First-principles data

Ti4GeN3 (P63/mmc) was studied in r2SCAN, where its bulk modulus B equals 225 GPa.
Nb2Mn2Al (C2/m) was studied in r2SCAN, where its D_calc equals 6.99 g/cm3, its energy above the convex hull of competing phases equals 5 meV atom⁻¹, its E_coh equals 4.80 eV atom⁻¹ and its D(EF) equals 0.63 per eV per atom.
Ba2Cs2Te3 (I4/mmm, tetragonal) was studied in DD-RSH-CAM with spin-orbit coupling, where its computed bandgap difference (lowest direct − fundamental, DD-RSH-CAM) equals 0.00 eV.
SnK3OF5 (P21, monoclinic) was studied in r2SCAN, where its formation energy from the elements equals -2.7 eV atom⁻¹.
Within r2SCAN, BaAlO4 (C2221, orthorhombic) is found to have a V/N of 14 Å³/atom.
Hf2MnZn3 (R-3m) was studied in r2SCAN, where its computed VBM–CBM gap equals 0.0 eV.
TiHfAg2O5 (P1, triclinic) was studied in r2SCAN, where its magnetic moment equals 0.0 μB per atom.
Ga5Si (P-1) was studied in r2SCAN, where its magnetic moment equals 0.0 μB per atom.